DFT results

Crystal; Space group; Functional; Result
HfTiZn6; P4/mmm, No. 123; r2SCAN; "per-atom electron population of the occupied Hf(5d) states 4.1; centroid of the occupied Hf 5d PDOS (E_F = 0) -1.90 eV; per-atom electron population of the occupied Ti(3d) states 3.4; centroid of the occupied Ti 3d PDOS (E_F = 0) -1.29 eV; per-atom electron population of the occupied Zn(3d) states 9.9; centroid of the occupied Zn 3d PDOS (E_F = 0) -7.28 eV"
V3AlC; Cmcm, No. 63; r2SCAN; "per-atom electron population of the occupied V(3d) states 3.9; centroid of the occupied V 3d PDOS (E_F = 0) -2.15 eV; per-atom electron population of the occupied Al(3p) states 2.5; centroid of the occupied Al 3p PDOS (E_F = 0) -2.97 eV; per-atom electron population of the occupied C(2p) states 3.3; centroid of the occupied C 2p PDOS (E_F = 0) -4.50 eV"
CsCoOsP2; I-4m2, No. 119; r2SCAN; "per-atom electron population of the occupied P(3p) states 3.7; centroid of the occupied P 3p PDOS (E_F = 0) -4.04 eV"
Ta(PO4)2; Pnma, No. 62; r2SCAN; "per-atom electron population of the occupied Ta(5d) states 2.3; normalized first moment of the occupied Ta 5d projected density of states about the VBM -4.98 eV; per-atom electron population of the occupied P(3p) states 1.0; normalized first moment of the occupied P 3p projected density of states about the VBM -5.29 eV; per-atom electron population of the occupied O(2p) states 4.9; normalized first moment of the occupied O 2p projected density of states about the VBM -3.10 eV"